Simulation summary

InGa3P3As (R3m), Si substituting for As, 1 in 4 by mBEEF (remark: doubtful: the moment doesn't fit the electron count, so bands are partly filled on this k-mesh) => total magnetization of the cell 0.558 μ_B, maximum atom-resolved spin moment 0.090 μ_B
Cu6InGa (P-6m2, No. 187) by r²SCAN+D4 => average DOS within approximately ±0.4 eV of the Fermi level 0.296 states/eV per atom
Au3Cu2In (Cmmm), (010) surface, 12.9 Å film by r²SCAN+SOC => average DOS within approximately ±0.2 eV of the Fermi level 0.308 states/eV per atom
LaScPd2Ga2 (P-3m1, No. 164), (10-10) surface, slab thickness = 15.4 Å by r²SCAN+SOC => average DOS within approximately ±0.2 eV of the Fermi level 0.735 states/eV per atom
La3AlS6 (R3) by r²SCAN => atomic volume 25.5 Å³/atom
Ru4SeCl9Br2 (Cm), close pair by HSE06+D3(BJ) (remark: doubtful: it includes the strain energy of another functional's geometry) => pair interaction energy (negative = attractive) -0.065 eV
WTiMo2Te8 (P-6m2, No. 187), neutral W-site vacancy, 48-atom host supercell by r²SCAN+SOC => average DOS within approximately ±0.4 eV of the Fermi level 0.355 states/eV per atom
K2TlFeO4 (I-4) by PBEsol0 (remark: not the ground state) => net spin moment 0.62 μ_B/atom
Nb3Mo3CoAl (R3, No. 146), neutral Nb-site vacancy, pure-element reservoirs, 32-atom supercell by GGA-PBEsol => defect formation energy 3.17 eV
PtAuCuIn (I-4m2, No. 119), Fe incorporated on the Pt sublattice, sublattice concentration 1/8 by r²SCAN+rVV10 (remark: doubtful) => total magnetization of the cell 2.76 μ_B
HgF2 (Fm-3m), (110) surface, 3.9 Å film by r²SCAN+SOC (remark: doubtful: it includes the strain energy of another functional's geometry) => γ_surf 0.45 J m-2
In4Al2P5As (Pmm2), Ga substituting for Al (site 1 of 2), 1 in 4 by GGA-PBEsol (remark: doubtful) => calculated largest eigenvalue gap in the neighborhood of the Fermi level 0.808 eV
In7AlAs8 (Pmm2, No. 25), Si incorporated on the As sublattice (site 5 of 6), doped with 6.25% silicon by HSE06 => calculated largest eigenvalue gap in the neighborhood of the Fermi level 0.466 eV, calculated energy gap between occupied and unoccupied states 0.000 eV
Sc2ZrIn (I4/mmm, No. 139), (100) surface, slab thickness = 8.8 Å by BEEF-vdW => electron work function 3.65 eV
magnesium telluride (Pmmn, No. 59), (010) surface, slab thickness = 14.0 Å by SCAN+rVV10 => ionization potential 6.02 eV
Ca5Ag (C2/m, No. 12) by HSE06 => average DOS within approximately ±0.4 eV of the Fermi level 0.829 states/eV per atom